With r2SCAN+rVV10, we obtain for C₁₇H₁₄FeO₃ (P-1) a mean Bader basin volume V_Bader of Fe of 9.2 Å³, a mean Bader basin volume V_Bader of H of 6.4 Å³, a mean Bader basin volume V_Bader of C of 10.3 Å³ and a mean Bader basin volume V_Bader of O of 19.4 Å³.

Calculations on LuRbP₂O₇ (P2₁/c) with r²SCAN yield a mean Bader basin volume V_Bader of Rb of 27.4 Å³, a mean Bader basin volume V_Bader of Lu of 11.9 Å³, a mean Bader basin volume V_Bader of P of 2.8 Å³ and a mean Bader basin volume V_Bader of O of 17.3 Å³.

With r²SCAN, we obtain for Ga₄RhRu₂Y (R-3m) a mean Bader basin volume V_Bader of Y of 15.8 Å³, a mean Bader basin volume V_Bader of Ru of 20.1 Å³, a mean Bader basin volume V_Bader of Rh of 16.1 Å³ and a mean Bader basin volume V_Bader of Ga of 14.3 Å³.

With r²SCAN, we obtain for NiZr₃As₂ (Pnma) a mean Bader basin volume V_Bader of Zr of 16.0 Å³, a mean Bader basin volume V_Bader of Ni of 14.2 Å³ and a mean Bader basin volume V_Bader of As of 22.7 Å³.

Calculations on Bi₂PtRh (Pm) with r²SCAN yield a mean Bader basin volume V_Bader of Rh of 18.7 Å³, a mean Bader basin volume V_Bader of Pt of 21.5 Å³ and a mean Bader basin volume V_Bader of Bi of 22.1 Å³.

Calculations on Al₂NiLa₃O₉ (P-3m1) with r2SCAN+U yield a mean Bader basin volume V_Bader of La of 16.8 Å³, a mean Bader basin volume V_Bader of Ni of 7.0 Å³, a mean Bader basin volume V_Bader of Al of 3.0 Å³ and a mean Bader basin volume V_Bader of O of 11.3 Å³.

Calculations on Tl2ScInI6 (R3) with r2SCAN+rVV10 yield a mean Bader basin volume V_Bader of Tl of 35.7 Å³, a mean Bader basin volume V_Bader of Sc of 11.5 Å³, a mean Bader basin volume V_Bader of In of 30.3 Å³ and a mean Bader basin volume V_Bader of I of 50.4 Å³.

With r²SCAN, we obtain for Mn₄TaMg (F-43m) a mean Bader basin volume V_Bader of Mg of 5.4 Å³, a mean Bader basin volume V_Bader of Ta of 19.2 Å³ and a mean Bader basin volume V_Bader of Mn of 15.2 Å³.

Calculations on C₉H₁₂N₂O₃ (P-1) with r2SCAN+rVV10 yield a mean Bader basin volume V_Bader of C of 8.3 Å³, a mean Bader basin volume V_Bader of H of 6.3 Å³, a mean Bader basin volume V_Bader of O of 16.6 Å³ and a mean Bader basin volume V_Bader of N of 14.3 Å³.

With r²SCAN, we obtain for Au₂NiMg₄ (R-3m) a mean Bader basin volume V_Bader of Mg of 6.4 Å³, a mean Bader basin volume V_Bader of Ni of 20.6 Å³ and a mean Bader basin volume V_Bader of Au of 40.0 Å³.

Calculations on Zr₃IBr₇ (P3m1) with r2SCAN+rVV10 yield a mean Bader basin volume V_Bader of Zr of 15.2 Å³, a mean Bader basin volume V_Bader of I of 38.6 Å³ and a mean Bader basin volume V_Bader of Br of 35.0 Å³.

Calculations on RbKPdAs (Ama2) with r2SCAN+rVV10 yield a mean Bader basin volume V_Bader of Rb of 27.4 Å³, a mean Bader basin volume V_Bader of K of 22.3 Å³, a mean Bader basin volume V_Bader of Pd of 29.2 Å³ and a mean Bader basin volume V_Bader of As of 35.6 Å³.